Simulation summary

rigid-ion Morse (force field) predicts that CaSr$_{2}$O$_{3}$ in P$\bar{3}$m1, trigonal ((0001) in-plane biaxial strain of +1%, no out-of-plane cell relaxation) has an energy relative to the unstrained cell of 1.900 meV/atom and a mean in-plane stress, positive in tension of 1.880 GPa.

PBEsol+D3(BJ) gives orthorhombic SiS$_{2}$ (-0.75% uniaxial strain parallel to [010]) (remark: doubtful: it relaxed to a cell whose proportions differ from the given one's by over 8%) an energy relative to the unstrained cell of 0.038 meV/atom and a uniaxial stress, positive in tension of -0.040 GPa.

GAM gives GaInCu$_{2}$S$_{4}$ in I$\bar{4}$, tetragonal (strained +3.6% in shear between [001] and [110]) an energy relative to the unstrained cell of 3.638 meV/atom and a shear stress of 1.486 GPa.

GGA-PBEsol gives Pb$_{5}$SrTe$_{6}$ in C2/m, monoclinic ((010)-plane biaxial strain: +4.5%) an energy relative to the unstrained cell of 30.89 meV/atom and a mean in-plane stress, positive in tension of 3.017 GPa.

GGA-PBEsol gives ordered Rb₀.₇₅K₀.₂₅I in No. 65 (-2% isotropic strain within the (001) plane) an energy relative to the unstrained cell of 2.444 meV/atom and a mean in-plane stress, positive in tension of -0.430 GPa.

DFT-LDA gives SnSi$_{2}$ in I$\bar{4}$m2, tetragonal ((001) in-plane biaxial strain of +2%, no out-of-plane cell relaxation) an energy relative to the unstrained cell of 9.704 meV/atom and a mean in-plane stress, positive in tension of 3.067 GPa.

Stillinger-Weber (force field) predicts that HgCd$_{3}$STe$_{3}$ in P3m1, trigonal (-1.5% uniaxial strain parallel to [11$\bar{2}$0]) has an energy relative to the unstrained cell of 1.270 meV/atom and a uniaxial stress, positive in tension of -0.855 GPa.

r2SCAN meta-GGA gives Ga2AlBP4 in R3m (-0.75% biaxial strain in the (11-20) plane) an energy relative to the unstrained cell of 1.419 meV/atom and a mean in-plane stress, positive in tension of -1.681 GPa.